First-principles data

Crystal; Space group; Method; Remark; Result
monoclinic GaSe5Y5; C2/m; r2SCAN+rVV10; -; band center ε_4p − EF of occupied Se states -3.63 eV
trigonal Ca5H2O6; P-3m1; r2SCAN+rVV10; -; "O 2p electron count per atom (filled states) 5.4; mean energy of the filled oxygen 2p states measured from the valence band edge -1.25 eV; H 1s electron count per atom (filled states) 0.3; mean energy of the filled hydrogen 1s states measured from the valence band edge -5.46 eV"
B2 NiGa; Pm-3m; r2SCAN meta-GGA; -; "Re(ε) at 633 nm 1.9; ε″(633 nm) 9.4"
Ag14InGa; Amm2; r2SCAN meta-GGA; -; "Ga 4s electron count per atom (filled states) 1.4; band center ε_4s − EF of occupied Ga states -6.23 eV; Ga 4p electron count per atom (filled states) 2.6; band center ε_4p − EF of occupied Ga states -3.40 eV"
ZrCo6Si6; P6/mmm; r2SCAN meta-GGA; metallic, and in good metals electrons carry most of the heat; "K/G 1.52; longitudinal speed of sound 7.87 km/s; transverse wave speed cT 4.66 km/s; average acoustic velocity 5.16 km/s; θ_Debye 675 K; κ_min 1.8 W/(m·K)"
hexagonal Al3Ba10Ge7; P63/mcm; r2SCAN meta-GGA; -; "C11 62.0 GPa; C12 22.1 GPa; C13 14.9 GPa; C33 56.5 GPa; C44 15.2 GPa"
orthorhombic Ta3V; Cmcm; r2SCAN meta-GGA; -; "Ta 5d electron count per atom (filled states) 4.1; band center ε_5d − EF of occupied Ta states -1.83 eV; V 3d electron count per atom (filled states) 3.8; band center ε_3d − EF of occupied V states -1.54 eV"
SrZrO3; P4/mbm; r2SCAN meta-GGA; -; "⟨q_Bader⟩(Sr) 1.63 e; ⟨q_Bader⟩(Zr) 2.65 e; ⟨q_Bader⟩(O) -1.43 e"
triclinic AmBaO6SbSr; P-1; r2SCAN shifted to the HSE06 gap; -; "optical absorption edge at 1 μm⁻¹ (direct transitions only) 3.02 eV; calculated absorption threshold measured from the band-gap energy 0.14 eV; optical absorption edge at 10 μm⁻¹ (direct transitions only) 3.08 eV; direct absorption coefficient at 589 nm 0.00 per μm; photovoltaic efficiency limit of a 0.5 μm film from direct optical transitions 3.9 %"
FeCo3Ga2; P4/mmm; r2SCAN meta-GGA; -; magnetic moment on the iron atom 3.07 μB
Sc2ZrAgO; P4/mmm; r2SCAN meta-GGA; -; "O 2p electron count per atom (filled states) 4.9; band center ε_2p − EF of occupied O states -7.23 eV"
tetragonal Co3FeN4; I-42m; r2SCAN meta-GGA; -; net magnetization 0.16 μB per atom
Li2ZnMn3O8; P213; r2SCAN+U; -; "C11 209 GPa; C12 109 GPa; C44 90.3 GPa"
hexagonal CuIn3Mg3Pd2; P-62m; r2SCAN meta-GGA; -; "In 5p electron count per atom (filled states) 2.7; band center ε_5p − EF of occupied In states -3.14 eV"
monoclinic C6H6BrN5; P21; r2SCAN+rVV10; -; "average volume of carbon atoms by Bader partitioning 9.8 Å³; average volume of hydrogen atoms by Bader partitioning 4.7 Å³; average volume of nitrogen atoms by Bader partitioning 13.7 Å³; average volume of bromine atoms by Bader partitioning 43.3 Å³"
orthorhombic Cl3RbSr; Pnma; HSE06 hybrid DFT; -; "calculated Eg (direct) 6.79 eV; calculated electronic band gap Eg with SOC included 6.76 eV"